Simulation summary

DFT-r2SCAN run on RaSrCuO3 (C2/m, #12) finished: mean-field critical temperature = 439 K, paramagnetic Curie–Weiss temperature = -317 K, magnon energy bandwidth = 493 meV, spin-wave velocity along the fastest direction = 300 km/s
DFT-r2SCAN run on RhPd14Sn (Amm2, #38) finished: intraband plasma frequency = 3.62 eV, Fermi-surface rms average of vF = 2.52 ×10⁵ m/s, ρ0 × λ = 11.8 ×10⁻¹⁶ Ω m², lowest plasma frequency ωp = 2.88 eV, ωp,max = 3.95 eV, product of bulk resistivity and mean free path (ρ0λ) along the optimal axis = 9.80 ×10⁻¹⁶ Ω m²
r2SCAN+U+rVV10 run on RbBiMnI6 (P312) finished: main component Vzz of the EFG tensor at Rb = -1.04 ×10²¹ V/m², Rb-site field-gradient asymmetry parameter = 0.00, magnitude of the Rb quadrupole coupling constant = 3.37 MHz, highest pure quadrupole resonance frequency of rubidium = 1.68 MHz, main component Vzz of the EFG tensor at Bi = -1.20 ×10²¹ V/m², Bi-site field-gradient asymmetry parameter = 0.01
DFT-r2SCAN run on Fe3PdAs4 (Pm) finished: Fe-3d N(EF) per eV per Fe atom = 0.44, Pd-4d N(EF) per eV per Pd atom = 0.17, As-4s N(EF) per eV per As atom = 0.038, As-4p N(EF) per eV per As atom = 0.16
DFT-r2SCAN run on TiTaMoRu (F-43m, #216) finished: Bader partial charge averaged over Ti sites = 1.34 e, Bader partial charge averaged over Ta sites = 0.81 e, Bader partial charge averaged over Mo sites = -0.63 e, Bader partial charge averaged over Ru sites = -1.52 e
r2SCAN+U run on Ba2CeCo2O6 (C2/m, #12) finished: main component Vzz of the EFG tensor at Ba = -6.09 ×10²¹ V/m², Ba-site field-gradient asymmetry parameter = 0.67, magnitude of the Ba quadrupole coupling constant = 34.7 MHz, highest pure quadrupole resonance frequency of barium = 18.6 MHz, main component Vzz of the EFG tensor at Co = -3.67 ×10²¹ V/m², Co-site field-gradient asymmetry parameter = 0.03
r2SCAN+rVV10 run on C13H14Co (Pc, #7) finished: CBM effective mass = 5.40 m_e
r2SCAN+U shifted to the HSE06 gap run on Mn6O7F5 (C2, #5) finished: long-wavelength limit of the optical refractive index n∞ = 2.19, ion-clamped dielectric constant = 4.80, optical constant n at 589 nm = 2.36, optical anisotropy Δn in the long-wavelength limit = 0.321, optical birefringence at 589 nm = 0.359, E_onset (direct absorption, α = 1/μm) = 2.62 eV
DFT-r2SCAN run on ScRuRhAl (Pmmm, #47) finished: Sc-3d N(EF) per eV per Sc atom = 0.22, Ru-4d N(EF) per eV per Ru atom = 0.43, Rh-4d N(EF) per eV per Rh atom = 0.37, Al-3p N(EF) per eV per Al atom = 0.25
DFT-r2SCAN run on ZrPdPtZn (F-43m, #216) finished: Zr 4d electron count per atom (filled states) = 3.0, centre of gravity of the occupied Zr 4d states with respect to the Fermi energy = -3.19 eV, Pd 4d electron count per atom (filled states) = 9.3, centre of gravity of the occupied Pd 4d states with respect to the Fermi energy = -3.57 eV, Pt 5d electron count per atom (filled states) = 9.0, centre of gravity of the occupied Pt 5d states with respect to the Fermi energy = -3.84 eV
r2SCAN+rVV10 run on K3BiPu3Se8 (R-3m, #166) finished: maximum local spin magnetic moment μ_spin within a sphere = 4.66 μB
DFT-r2SCAN run on La2YAu3 (Cmmm, #65) finished: La-5d N(EF) per eV per La atom = 1.02, La-4f N(EF) per eV per La atom = 0.14, Y-4d N(EF) per eV per Y atom = 0.70, Au-5d N(EF) per eV per Au atom = 0.095
DFT-r2SCAN run on Sr2Pd4AgSb3 (P-4m2, #115) finished: Pd 4d electron count per atom (filled states) = 9.4, centre of gravity of the occupied Pd 4d states with respect to the Fermi energy = -3.11 eV, Ag 4d electron count per atom (filled states) = 9.9, centre of gravity of the occupied Ag 4d states with respect to the Fermi energy = -4.65 eV, Sb 5s electron count per atom (filled states) = 1.6, centre of gravity of the occupied Sb 5s states with respect to the Fermi energy = -9.81 eV
DFT-r2SCAN run on ScRuGa2 (Fm-3m, #225) finished: volume = 15 A^3/atom
DFT-r2SCAN run on Y2Co2Te (P6_3/mmc, #194) finished: volume-normalized absorption cross section of a small nanosphere in water (400–700 nm) = 14 μm²/μm³, volume-normalized absorption cross section of a small nanosphere in water (700–1350 nm) = 5.2 μm²/μm³
DFT-r2SCAN run on Co3Cu2Al8 (Cmmm, #65) finished: volume = 14 A^3/atom